Computed values

Q: What does r2SCAN meta-GGA give for FeTe5 in C2/m (remark: doubtful)?
A: The E_f is 0.06 eV atom⁻¹.

Task: estimate the r2SCAN meta-GGA result for Rb3NaCuI5 in Imm2.
Answer: E_f -1.43 eV atom⁻¹

Q: What does DFT (PBEsol) give for SnTaNbO6 in Cm?
A: The E_f is -2.44 eV atom⁻¹.

Task: estimate the DFT (PBEsol) result for Pd2CuAl3 in P-3m1.
Answer: E_f -0.69 eV atom⁻¹

Q: What does DFT (PBEsol) give for CsK2Ag2H5 in C2/m?
A: The E_f is 0.11 eV atom⁻¹.

Task: estimate the SevenNet-l3i5 (machine-learned potential) result for V2WMo2 in R-3m.
Answer: E_f -0.11 eV atom⁻¹

Q: What does DFT (PBEsol) give for K2OsO2Cl4 in I4/mmm?
A: The E_f is -1.31 eV atom⁻¹.

Task: estimate the AM05 result for Cs3Rb3H3Br2Cl in Cm.
Answer: E_f -1.16 eV atom⁻¹

Q: What does r2SCAN meta-GGA give for Rb2Pt3Se4 in Fmmm?
A: The E_f is -0.80 eV atom⁻¹.

Q: What does WC give for K2CdF6 in Fm-3m?
A: The E_f is -1.87 eV atom⁻¹.

Q: What does r2SCAN+SOC give for KPSSe2 in Immm?
A: The E_f is -0.68 eV atom⁻¹.

Q: What does DFT (PBEsol) give for In3B2As5 in I-4m2?
A: The E_f is 0.15 eV atom⁻¹.